DFT results

MoSeTe3W in P-6m2 by r²SCAN+rVV10 → conduction-band effective mass 0.68 mₑ
Sc4Bi2SbSe in P2/m by r²SCAN+rVV10 → antimony electric field gradient (V_zz) 0.58 ×10²¹ V/m², EFG asymmetry parameter η at the Sb site 0.64, magnitude of C_Q(Sb) 7.62 MHz, frequency of the uppermost Sb NQR line 2.14 MHz, selenium electric field gradient (V_zz) 2.06 ×10²¹ V/m², EFG asymmetry parameter η at the Se site 0.38
CaGe2Mn2 in I4/mmm by r2SCAN → K_0 67 GPa
AlScSi2 in I-4m2 by r2SCAN → scandium electric field gradient (V_zz) 0.05 ×10²¹ V/m², EFG asymmetry parameter η at the Sc site 0.00, magnitude of C_Q(Sc) 0.252 MHz, frequency of the uppermost Sc NQR line 0.054 MHz, aluminum electric field gradient (V_zz) -0.65 ×10²¹ V/m², EFG asymmetry parameter η at the Al site 0.00
B3Ti2 in Cmcm by r2SCAN (remark: metallic, and in good metals electrons carry most of the heat) → bulk modulus divided by modulus of rigidity 1.02, compressional wave velocity 11.0 km s⁻¹, speed of sound (transverse waves) 7.19 km s⁻¹, average elastic wave velocity v_m 7.88 km s⁻¹, T_D 1115 K, κ_L,min 3.2 W/(m K)
C5H5BBrF4N in C2/c by r²SCAN+rVV10 → nearest-neighbour H–N distance 1.02 Å, nearest-neighbour C–H distance 1.08 Å, nearest-neighbour C–C distance 1.38 Å, nearest-neighbour B–F distance 1.40 Å, nearest-neighbour C–Br distance 1.88 Å
AcBrO in P4/nmm by r²SCAN shifted to the HSE06 gap → ordinary refractive index at 589 nm 2.04, refractive index along the c axis at 589 nm 2.01
AcMn2PaO8 in I-4 by r²SCAN+U → nearest-neighbour Mn–O distance 1.70 Å, nearest-neighbour Pa–O distance 2.14 Å, nearest-neighbour Ac–O distance 2.52 Å
N3SrZr2 in Immm by r2SCAN → avg. Bader vol. (Sr) 17.7 Å3, avg. Bader vol. (Zr) 12.4 Å3, avg. Bader vol. (N) 16.0 Å3
Na2NpVO6 in C2/m by r²SCAN shifted to the HSE06 gap → refractive index in the long-wavelength limit 2.28, clamped-ion dielectric permittivity ε(∞) 5.21, n at 589 nm 2.44, Δn(λ → ∞) 0.132, birefringence at a wavelength of 589 nm 0.161, E_onset (direct absorption, α = 1/μm) 2.73 eV
CuPdS2 in Pmna by r2SCAN → Cu 3d PDOS at E_F (states/eV/Cu atom) 0.34, Pd 4d PDOS at E_F (states/eV/Pd atom) 0.12, S 3p PDOS at E_F (states/eV/S atom) 0.29
MgSb2Se4 in Cmc21 by r²SCAN+rVV10 → enthalpy of formation -0.63 eV atom⁻¹
CoRuZr2 in P4/mmm by r2SCAN → unscreened free-carrier plasma energy ħω_p 5.01 eV, smallest eigenvalue of the unscreened plasma frequency tensor 4.95 eV, position of the lowest plasmon resonance 13.53 eV, α_s (opaque sample) 47 %, visible light transmittance of a 10 nm film 21 %, width of the hyperbolic region 0.00 eV
MnRb3S6Sc2 in C2/m by r2SCAN → conduction-band effective mass 20.00 mₑ
KRbSnZn in P21/m by r²SCAN shifted to the HSE06 gap → refractive index in the long-wavelength limit 3.07, clamped-ion dielectric permittivity ε(∞) 9.41, n at 589 nm 4.30, Δn(λ → ∞) 0.633, birefringence at a wavelength of 589 nm 1.550, E_onset (direct absorption, α = 1/μm) 0.96 eV
Ba2CaMnN4 in Pbca by r2SCAN → number of electrons in occupied 5p states per Ba atom 5.9, band center ε_5p − E_F of occupied Ba states -13.11 eV, number of electrons in occupied 3d states per Mn atom 5.0, band center ε_3d − E_F of occupied Mn states -4.51 eV, number of electrons in occupied 2p states per N atom 4.3, band center ε_2p − E_F of occupied N states -3.12 eV
Ta2NiRu5B2 in P4/mbm by r2SCAN → average QTAIM charge of Ta 1.49 e, average QTAIM charge of Ni 0.00 e, average QTAIM charge of Ru -0.47 e, average QTAIM charge of B -0.31 e
Ca2MgPd4Sb3 in P-4m2 by r2SCAN → Ca 3d PDOS at E_F (states/eV/Ca atom) 0.32, Pd 4d PDOS at E_F (states/eV/Pd atom) 0.29, Sb 5s PDOS at E_F (states/eV/Sb atom) 0.041, Sb 5p PDOS at E_F (states/eV/Sb atom) 0.53
Y10RhAl3 in P63/mmc by r2SCAN → elastic modulus c11 76.4 GPa, elastic modulus c12 39.4 GPa, elastic modulus c13 41.1 GPa, elastic modulus c33 99.4 GPa, elastic modulus c44 29.6 GPa
LiVO2Cl2 in P21 by r2SCAN → b-axis hole effective mass 0.66 mₑ, m* of holes at 3° from the a-axis 1.9 mₑ, hole effective mass at 3° from the c* axis 26 mₑ
Ga2Ir2Sr3 in Pbcm by r2SCAN → average QTAIM charge of Sr 1.28 e, average QTAIM charge of Ir -1.62 e, average QTAIM charge of Ga -0.31 e
IrPt3Sc2Sn4 in P-4m2 by r2SCAN → Re(ε) at 633 nm 0.25, imaginary part of the relative permittivity at 633 nm 23
cubic double perovskite O6Sr2WZn by r2SCAN → K_0 154 GPa
Cu4Er3Sn4 in C2/m by r2SCAN (remark: metallic, and in good metals electrons carry most of the heat) → bulk modulus divided by modulus of rigidity 1.76, compressional wave velocity 4.20 km s⁻¹, speed of sound (transverse waves) 2.39 km s⁻¹, average elastic wave velocity v_m 2.66 km s⁻¹, T_D 291 K, κ_L,min 0.68 W/(m K)
H4RuY in P21/c by r2SCAN → nearest-neighbour Ru–H distance 1.66 Å, nearest-neighbour Y–H distance 2.26 Å
Na2In2(HPO4)4·H2O in P-1 by r2SCAN → electron effective mass at 18° from [10−1] 0.47 mₑ, electron effective mass at 13° from [101] 0.49 mₑ, effective electron mass at 16° to the b* axis 0.57 mₑ
BaMn6O12 in C2/m by r²SCAN+U → bulk modulus divided by modulus of rigidity 2.98, compressional wave velocity 6.30 km s⁻¹, speed of sound (transverse waves) 3.04 km s⁻¹, average elastic wave velocity v_m 3.41 km s⁻¹, T_D 455 K, κ_L,min 1.4 W/(m K)
Al2RhSc6 in P-62m by r2SCAN → width of the hyperbolic region 0.00 eV, mean imaginary dielectric constant ε₂ due to interband transitions at wavelengths of 800 to 2500 nm 34
CuInTe2 in I-42d by r²SCAN+rVV10 → elastic modulus c11 70.1 GPa, elastic modulus c12 43.7 GPa, elastic modulus c13 42.9 GPa, elastic modulus c33 69.4 GPa, elastic modulus c44 29.9 GPa, elastic modulus c66 30.3 GPa
CoTaTe2 in P21/c by r²SCAN+rVV10 → Co 3d PDOS at E_F (states/eV/Co atom) 0.35, Ta 5d PDOS at E_F (states/eV/Ta atom) 0.23, Te 5s PDOS at E_F (states/eV/Te atom) 0.003, Te 5p PDOS at E_F (states/eV/Te atom) 0.11
Cu6P2Sr in P4/mmm by r2SCAN → elastic modulus c11 183 GPa, elastic modulus c12 3.3 GPa, elastic modulus c13 65.3 GPa, elastic modulus c33 115 GPa, elastic modulus c44 39.7 GPa, elastic modulus c66 12.4 GPa
AuMg7 in Fm-3m by r2SCAN → free-carrier plasma frequency 7.14 eV, √⟨v_F²⟩ 9.87 ×10⁵ m/s, ρλ 10.2 ×10⁻¹⁶ Ω m²